Computed values

Within hybrid DFT (HSE06), orthorhombic Ba3YInSb4 (Pnnm, No. 58) is found to have a theoretical band gap of 0.8 eV.
Within hybrid DFT (HSE06), monoclinic LiMnMoO4F (C2/c, No. 15) is found to have a theoretical band gap of 3.7 eV.
rhombohedral PbSi6 (R-3, No. 148) was studied in DFT (r2SCAN), where its theoretical band gap equals 0.5 eV.
Within hybrid DFT (HSE06), triclinic BeIn2Al6SiN10 (P1, No. 1) is found to have a theoretical band gap of 4.3 eV.